At the HISS level, N occupying the oxygen site in amorphous 1:1:4 In-Ga-Zn oxide (remark: a learned potential made the glass; not checked against measurements, and a related check on crystals missed) shows a standard deviation over sites of the transition level (+1/-1) of 0.25 eV.

At the HSE06 (relaxed in HSE06) level, Cl_O in amorphous In-Zn oxide (In:Zn = 5:1) (remark: a learned potential made the glass; not checked against measurements; some sites trap no further electrons; some of its traps are shallow in r2SCAN, and may ionise in a larger cell) shows a standard deviation over sites of the transition level (+1/-1) of 0.41 eV.

According to HSE06 (relaxed in HSE06), interstitial O in amorphous In-Ga-Zn oxide (In:Ga:Zn = 2:3:1) (remark: a learned potential made the glass; not checked against measurements, and a related check on crystals missed) has a standard deviation over sites of the transition level (0/-2) of 0.21 eV, a standard deviation over sites of the transition level (0/-1) of 0.31 eV, a standard deviation over sites of the transition level (-1/-2) of 0.28 eV, a standard deviation over sites of the transition level above valence band (0/-2) of 0.21 eV, a standard deviation over sites of the transition level above valence band (0/-1) of 0.32 eV and a standard deviation over sites of the transition level above valence band (-1/-2) of 0.28 eV.